Simulation summary

Compound; Symmetry; Case; Functional; Remark; E_form [eV]
InGa2As3; Pm; neutral O interstitial, 24-atom cell, from the pure elements; WC; doubtful: it includes the strain energy of another functional's geometry; -0.86
rhombohedral RbLuOS; #160; Rb_i^{0}, 28-atom cell, from the pure elements; PBE+D3(BJ); doubtful: it includes the strain energy of another functional's geometry; 4.29
orthorhombic GeSi2N4; #74; Ge_Si^{0} (4-fold site), 28-atom cell, from the pure elements; TPSS; doubtful: it includes the strain energy of another functional's geometry; 2.08
trigonal WNb3S7Se; #156; W_Nb^{0} (site 3 of 3), 36-atom cell, from the pure elements; DFT (PBE); doubtful: it includes the strain energy of another functional's geometry; 0.51